Task: estimate the PBEsol result for In6AlAs7 (#119).
Answer: V/N 27.4 Å^3/atom

Q: What does PBEsol+SOC give for Ag2TiInO4 (#12) (remark: not the ground state)?
A: The magnetization M is 0.00 μ_B/atom.